Computed values

- ScInGa$_2$O$_6$ in #164: DFT (PBEsol) energy of formation -2.30 eV per atom
- CoNi$_2$Si$_6$ in #71: DFT (LDA) (remark: doubtful: it includes the strain energy of another functional's geometry) energy of formation -0.46 eV per atom
- BiSbBr$_6$ in #5: DFT (LDA) (remark: doubtful: it includes the strain energy of another functional's geometry) energy of formation -0.95 eV per atom
- Zn$_5$S$_4$Se in #44: DFT (PBE) energy of formation -0.79 eV per atom
- Pb$_3$C$_2$Ge in #156: DFT (PBE) energy of formation 1.16 eV per atom
- NbWS$_2$Se$_2$ in #8, two-dimensional crystal, 1-layer-thick film: DFT (LDA) (remark: doubtful: it includes the strain energy of another functional's geometry) energy of formation -0.85 eV per atom
- SnSSe in #8: optB88-vdW (remark: doubtful: it includes the strain energy of another functional's geometry) energy of formation -0.44 eV per atom
- Al$_5$In$_2$GaAs$_8$ in #119: DFT (PBEsol) energy of formation -0.35 eV per atom
- epsilon-Ag3Sn in Pmmn: PBE+D3(BJ) (remark: doubtful: it includes the strain energy of another functional's geometry) energy of formation -0.01 eV per atom [experiment: formation enthalpy = -16.8 kJ/mol (298 K)]
- FeNi$_2$Br$_6$ in #12, two-dimensional crystal, 1-layer-thick film: DFT (PBEsol) (remark: doubtful: it includes the strain energy of another functional's geometry) energy of formation -0.54 eV per atom
- SnPtS$_2$Se$_2$ in #6, two-dimensional crystal, 1-layer-thick film: DFT (LDA) (remark: doubtful: it includes the strain energy of another functional's geometry) energy of formation -0.39 eV per atom
- In3Al3As2Sb4 in Cm: DFT (r2SCAN) (remark: doubtful: it includes the strain energy of another functional's geometry) energy of formation -0.26 eV per atom
- In$_4$As$_3$N in #215: DFT (PBE) energy of formation -0.03 eV per atom
- GeSi2C2Sn in I-4m2: MACE-MPA-0 (machine-learned potential) (remark: doubtful: it relaxed to a cell whose proportions differ from the given one's by over 8%) energy of formation 0.36 eV per atom
- InGa$_2$AlAs$_3$N in #8: DFT (r2SCAN) energy of formation -0.39 eV per atom
- alpha-cristobalite SiO$_2$: DFT (PBEsol) energy of formation -2.88 eV per atom [experiment: formation enthalpy = -215.95 kcal/mol, or -3.1215 eV/atom (β-cristobalite, 298 K, low-temperature form, below 523 K)]
- GeSb$_2$Te$_4$ in #160, two-dimensional crystal, 1-layer-thick film: vdW-DF2 (remark: doubtful: it includes the strain energy of another functional's geometry) energy of formation 0.04 eV per atom
- SrCa$_2$F$_6$ in #71: PET-MAD-S 1.6+D3(BJ) (machine-learned potential) energy of formation -4.30 eV per atom
- InAl$_2$BP$_4$ in #156: DFT (r2SCAN) energy of formation -0.30 eV per atom
- Mg$_2$SnSiN$_4$ in #4: r2SCAN+D3(BJ)-ATM (remark: doubtful: it includes the strain energy of another functional's geometry) energy of formation -0.95 eV per atom
- SnSTe in #6: DFT (LDA) (remark: doubtful: it includes the strain energy of another functional's geometry) energy of formation -0.23 eV per atom
- Hg$_3$Zn$_2$SeTe$_4$ in #160: r2SCAN+D4 (remark: doubtful: it includes the strain energy of another functional's geometry) energy of formation -0.31 eV per atom
- TiPtSTe$_3$ in #6: r2SCAN+rVV10 (remark: doubtful: it includes the strain energy of another functional's geometry) energy of formation -0.71 eV per atom
- Hf$_5$Zr$_2$N$_7$ in #71: DFT (PBE) energy of formation -1.76 eV per atom